Formula & Case & Theory & Remark & 200 °C forward rate constant, log10(k/s⁻¹) & 300 °C forward rate constant, log10(k/s⁻¹) & 400 °C forward rate constant, log10(k/s⁻¹) & log10 kb (s⁻¹ per site, unit coverages) at 300 °C & log10 of the reaction probability per incident gas molecule at 300 °C \\
\hline
reaction Hhfac* → hfac* + H* on Ru(0001) & Hhfac: hexafluoroacetylacetone (enol), hfac: hexafluoroacetylacetonate & harmonic transition-state theory on RPBE//rev-vdW-DF2 & - & 6.3 & 7.5 & 8.4 & 3.1 & -10.9 \\
SiH2Cl2(a) → SiHCl2(a) + H(a) on the Mo(321) facet & - & harmonic transition-state theory on RPBE//rev-vdW-DF2 & it probably has a faster way to split; the saddle is mainly another motion than the bond's breaking; further bonds break past the saddle & 11.3 & 11.5 & 11.7 & -11.3 & -5.5 \\